Simulation summary

r²SCAN predicts that TiNb2 [Fd-3m] (on the lattice of TiW2) (remark: doubtful) has a dimensionless electron–phonon coupling λ_el-ph of 1.429 and an electronic mean free path ℓ at room temperature of 1.056 nm.
PBEsol predicts that Ru₂NiAl₃ [Cmmm, no. 65] has a dimensionless electron–phonon coupling λ_el-ph of 0.116 and an electronic mean free path ℓ at room temperature of 29.65 nm.
r²SCAN gives BaCu₂Si [Pmmn, no. 59] (at the lattice parameters of BaNi₂Si) a dimensionless electron–phonon coupling λ_el-ph of 0.350 and an electronic mean free path ℓ at room temperature of 10.04 nm.
r²SCAN predicts that Mo₂Rh₃Ag₃ [Amm2, no. 38] has a dimensionless electron–phonon coupling λ_el-ph of 0.722 and an electronic mean free path ℓ at room temperature of 2.022 nm.
PBEsol gives Hf₂N (dihafnium nitride) [Pnnm, no. 58] a dimensionless electron–phonon coupling λ_el-ph of 0.388 and an electronic mean free path ℓ at room temperature of 5.896 nm.
PBEsol gives TiV₄W [F4̄3m, no. 216] (remark: doubtful) a dimensionless electron–phonon coupling λ_el-ph of 1.159 and an electronic mean free path ℓ at room temperature of 1.458 nm.
PBEsol gives TiZr3N4 [Pmmm] a dimensionless electron–phonon coupling λ_el-ph of 0.776 and an electronic mean free path ℓ at room temperature of 4.364 nm.
PBEsol gives Pt₂NiGe [Fmmm, no. 69] (remark: doubtful) a dimensionless electron–phonon coupling λ_el-ph of 0.090 and an electronic mean free path ℓ at room temperature of 13.72 nm.
r²SCAN gives ZrNbVW [F4̄3m, no. 216] (at the lattice parameters of TiNbVW) a dimensionless electron–phonon coupling λ_el-ph of 1.168 and an electronic mean free path ℓ at room temperature of 2.196 nm.
r²SCAN gives TiZn₆Rh [Fm3̄m, no. 225] a dimensionless electron–phonon coupling λ_el-ph of 0.402 and an electronic mean free path ℓ at room temperature of 4.579 nm.
r²SCAN predicts that ordered Mg₀.₅Zn₀.₅Ag [Fm3̄m, no. 225] has a dimensionless electron–phonon coupling λ_el-ph of 0.317 and an electronic mean free path ℓ at room temperature of 19.46 nm.
r²SCAN predicts that TiRu₃RhAl₃ [Amm2, no. 38] has a dimensionless electron–phonon coupling λ_el-ph of 0.186 and an electronic mean free path ℓ at room temperature of 16.09 nm.
PBEsol gives SrCu₄In [F4̄3m, no. 216] (at the lattice parameters of CaCu₄In) a dimensionless electron–phonon coupling λ_el-ph of 0.277 and an electronic mean free path ℓ at room temperature of 9.030 nm.
PBEsol predicts that LiBa₂NbO₆ [Fm3̄m, no. 225] (remark: doubtful: a missing or small moment may come from starting with too little spin, or none) has a dimensionless electron–phonon coupling λ_el-ph of 0.751 and an electronic mean free path ℓ at room temperature of 0.900 nm.
PBEsol gives TaTiN₂ [Pmma, no. 51] (at the lattice parameters of TaMoN₂) a dimensionless electron–phonon coupling λ_el-ph of 0.437 and an electronic mean free path ℓ at room temperature of 5.335 nm.
r²SCAN predicts that W₃Ti [Fm3̄m, no. 225] (at the lattice parameters of W₃Mo) has a dimensionless electron–phonon coupling λ_el-ph of 0.372 and an electronic mean free path ℓ at room temperature of 9.274 nm.
r²SCAN predicts that TiMoC [Cm, no. 8] has a dimensionless electron–phonon coupling λ_el-ph of 0.351 and an electronic mean free path ℓ at room temperature of 3.792 nm.
r²SCAN gives WMoRu4Rh2 [Amm2] a dimensionless electron–phonon coupling λ_el-ph of 0.380 and an electronic mean free path ℓ at room temperature of 8.228 nm.
PBEsol predicts that Ti₂MoAl [Fm3̄m, no. 225] has a dimensionless electron–phonon coupling λ_el-ph of 0.429 and an electronic mean free path ℓ at room temperature of 3.555 nm.
r²SCAN predicts that Ta₃MoSiP₃ [Amm2, no. 38] has a dimensionless electron–phonon coupling λ_el-ph of 0.191 and an electronic mean free path ℓ at room temperature of 10.88 nm.
PBEsol predicts that NbAl7 [Fm-3m] (remark: doubtful: two programs disagree under PBEsol) has a dimensionless electron–phonon coupling λ_el-ph of 0.988.
r²SCAN predicts that Zr₃Pt [Pm3̄n, no. 223] (remark: doubtful) has a dimensionless electron–phonon coupling λ_el-ph of 1.179 and an electronic mean free path ℓ at room temperature of 1.306 nm.
r²SCAN gives LaPt₄Pd [F4̄3m, no. 216] a dimensionless electron–phonon coupling λ_el-ph of 0.284 and an electronic mean free path ℓ at room temperature of 7.412 nm.
r²SCAN gives Ta₂PtPd [Cmmm, no. 65] a dimensionless electron–phonon coupling λ_el-ph of 0.424 and an electronic mean free path ℓ at room temperature of 6.706 nm.
r²SCAN predicts that Nb₂W₂CN₃ [Pmm2, no. 25] (at the lattice parameters of V₂W₂CN₃) has a dimensionless electron–phonon coupling λ_el-ph of 0.505 and an electronic mean free path ℓ at room temperature of 6.326 nm.
r²SCAN predicts that CaNiAu [Imma, no. 74] has a dimensionless electron–phonon coupling λ_el-ph of 0.177 and an electronic mean free path ℓ at room temperature of 12.22 nm.
PBEsol gives Mo4W3Al [Pmmm] (on the lattice of Ta4W3Al) a dimensionless electron–phonon coupling λ_el-ph of 0.640 and an electronic mean free path ℓ at room temperature of 3.274 nm.
r²SCAN predicts that Ba3CaAu [Pm-3m] has a dimensionless electron–phonon coupling λ_el-ph of 0.211 and an electronic mean free path ℓ at room temperature of 9.168 nm.
r²SCAN gives Ta₃NbCN₃ [Pm, no. 6] a dimensionless electron–phonon coupling λ_el-ph of 0.324 and an electronic mean free path ℓ at room temperature of 5.732 nm.
r²SCAN predicts that MoRh₂ [Cmcm, no. 63] (at the lattice parameters of MoPd₂) has a dimensionless electron–phonon coupling λ_el-ph of 0.613 and an electronic mean free path ℓ at room temperature of 3.359 nm.
r²SCAN predicts that HfTa₂CN₂ [Immm, no. 71] has a dimensionless electron–phonon coupling λ_el-ph of 0.852 and an electronic mean free path ℓ at room temperature of 4.285 nm.
r²SCAN gives ordered Zr₀.₂₅Hf₀.₇₅C [Cmmm, no. 65] a dimensionless electron–phonon coupling λ_el-ph of 0.193 and an electronic mean free path ℓ at room temperature of 22.47 nm.